{"compound": "BaPtZn", "space_group": "P-6m2", "system": "(11-20)-oriented surface, thickness t = 8.8 Å", "method": "r²SCAN", "mean distance to the closest neighbouring atom [Å]": 2.742, "slab thickness between the outermost nuclei [Å]": 6.725, "shortest interatomic distance d_min [Å]": 2.479}
{"compound": "W2ReS6", "space_group": "Cm", "system": "sheet, 2 layers", "method": "r2SCAN+D3(BJ)", "mean distance to the closest neighbouring atom [Å]": 2.391, "vertical distance between the top and bottom atoms [Å]": 9.249, "average layer spacing d_avg [Å]": 6.141}
{"compound": "CuHgSI", "space_group": "Pna2_1", "system": "(1 0 0)-oriented surface, thickness t = 10.6 Å", "method": "HSE", "mean distance to the closest neighbouring atom [Å]": 2.380, "slab thickness between the outermost nuclei [Å]": 8.913, "shortest interatomic distance d_min [Å]": 2.258}
{"compound": "Sr2GaSbP", "space_group": "P21/m", "system": "(010) surface, 4.4 Å film", "method": "r²SCAN", "mean distance to the closest neighbouring atom [Å]": 2.624, "slab thickness between the outermost nuclei [Å]": 2.682, "shortest interatomic distance d_min [Å]": 2.246}
{"compound": "Lu2Ge2O7", "space_group": "C2/m", "system": "(1 1 0)-oriented surface, thickness t = 10.7 Å", "method": "HSE", "mean distance to the closest neighbouring atom [Å]": 1.821, "slab thickness between the outermost nuclei [Å]": 9.840, "shortest interatomic distance d_min [Å]": 1.726}
{"compound": "TiTa4Mo5", "space_group": "P4/mmm", "system": "(1 1 0)-oriented surface, thickness t = 6.8 Å", "method": "r²SCAN", "mean distance to the closest neighbouring atom [Å]": 2.738, "slab thickness between the outermost nuclei [Å]": 4.519, "shortest interatomic distance d_min [Å]": 2.676}
{"compound": "MgAgBi", "system": "(110) slab, ≈12 Å thick, Ag → Hg substitution at the outermost Ag sites", "method": "GGA-PBEsol", "mean distance to the closest neighbouring atom [Å]": 2.858, "vertical distance between the top and bottom atoms [Å]": 10.10, "shortest interatomic distance between a substituted site and the remainder of the film [Å]": 2.846}
{"compound": "MnFe2CoNi2", "space_group": "P4/mmm", "system": "(1 1 0)-oriented surface, thickness t = 5.2 Å", "method": "GGA-PBEsol", "mean distance to the closest neighbouring atom [Å]": 2.445, "slab thickness between the outermost nuclei [Å]": 4.074, "shortest interatomic distance d_min [Å]": 2.415}
{"compound": "TiO2-II", "space_group": "Pbcn", "system": "(1 1 0)-oriented surface, thickness t = 7.0 Å", "method": "HSE", "mean distance to the closest neighbouring atom [Å]": 1.813, "slab thickness between the outermost nuclei [Å]": 5.789, "shortest interatomic distance d_min [Å]": 1.765}
{"compound": "CaAl2O4", "space_group": "P21/m", "system": "(010) surface, 3.8 Å film", "method": "HSE", "mean distance to the closest neighbouring atom [Å]": 1.915, "slab thickness between the outermost nuclei [Å]": 2.161, "shortest interatomic distance d_min [Å]": 1.828}
{"compound": "Zr2Si", "space_group": "I4/mmm", "system": "(1 0 0)-oriented surface, thickness t = 7.7 Å", "method": "r²SCAN", "mean distance to the closest neighbouring atom [Å]": 2.759, "slab thickness between the outermost nuclei [Å]": 6.455, "shortest interatomic distance d_min [Å]": 2.682}
{"compound": "Ca4Pt3Ag", "space_group": "R-3m", "system": "(10-10)-oriented surface, thickness t = 5.7 Å", "method": "r²SCAN", "mean distance to the closest neighbouring atom [Å]": 2.815, "slab thickness between the outermost nuclei [Å]": 4.661, "shortest interatomic distance d_min [Å]": 2.697}